First-principles data

We ran r²SCAN, initial state alone on La2NiGe2 [C2/m] (element: Ni) and found that its mean initial-state Ni 2p3/2 core-level binding energy is 852.53 eV and its range of initial-state Ni 2p3/2 binding energies across sites is 0.00 eV.